Calculated properties

Calculations on interstitial N in rhombohedral Bi2Te3 (R-3m) with r2SCAN+rVV10 yield a QTAIM charge of the N atom with the defect in the 0 charge state of -1.36 e and a QTAIM charge of the N atom with the defect in the -1 charge state of -1.34 e. Calculations on N on O's site in Aurivillius-phase SrBi2Ta2O9 (Cmc21) (on the 8b site with 1 Ta neighbours at a mean 1.89 Å) with DFT (r2SCAN) yield a QTAIM charge of the N atom with the defect in the +5 charge state of 0.39 e, a QTAIM charge of the N atom with the defect in the +3 charge state of -0.20 e and a QTAIM charge of the N atom with the defect in the -1 charge state of -1.51 e.